Computed values

Calculations on HgAs2S4 (space group C2/m, #12) with r2SCAN+rVV10 yield a number of electrons in occupied 5d states per Hg atom of 9.9, a centre of gravity of the occupied Hg 5d states with respect to the top of the valence band of -6.75 eV, a number of electrons in occupied 4s states per As atom of 1.9, a centre of gravity of the occupied As 4s states with respect to the top of the valence band of -9.82 eV, a number of electrons in occupied 4p states per As atom of 2.6 and a number of electrons in occupied 3p states per S atom of 4.5.